Computed values

## O-vacancy defect near the interface between Al₂O₃ and Al₀.₂₅Ga₀.₇₅N(0001), 1.7 Å into the amorphous Al2O3 from interface 2, the N face, (000-1), of Al0.25Ga0.75N against Al2O3, total charge +1, reaction: H in the O vacancy → the vacancy + H on a nearby anion
HSE06 + transition-state theory with a kT/h prefactor results
remark: one path at one site in one model; a higher saddle may be missing; the products have a lower arrangement; not checked against measurements
log10 k_−1 (k_−1 in s⁻¹, reverse step, ZPE-corrected) at 125 °C: 4.8
log10 k_−1 (k_−1 in s⁻¹, reverse step, ZPE-corrected) at 400 °C: 8.3

## vacant O site near the boundary between non-crystalline HfO₂ and non-crystalline SiO₂ (model 2), 2.6 Å into the amorphous HfO2 from interface 1, total charge 0, reaction: the O vacancy + H2 → 2 H on its cations
r²SCAN+rVV10 + transition-state theory with a kT/h prefactor results
remark: one path at one site in one model; the products have a lower arrangement; not checked against measurements
log10 k_−1 (k_−1 in s⁻¹, reverse step, ZPE-corrected) at 125 °C: -17.4
log10 k_−1 (k_−1 in s⁻¹, reverse step, ZPE-corrected) at 400 °C: -4.8

## O vacancy near the interface of SiO₂ on Si₀.₅Ge₀.₅(001) at the in-plane lattice constant of Si, 5.7 Å into the amorphous SiO2 from interface 1, total charge 0, reaction: Si-Si + HF → Si-F + H-Si
HISS + transition-state theory with a kT/h prefactor results
remark: one path at one site in one model; not checked against measurements
log10 k_−1 (k_−1 in s⁻¹, reverse step, ZPE-corrected) at 125 °C: -40.9
log10 k_−1 (k_−1 in s⁻¹, reverse step, ZPE-corrected) at 400 °C: -18.7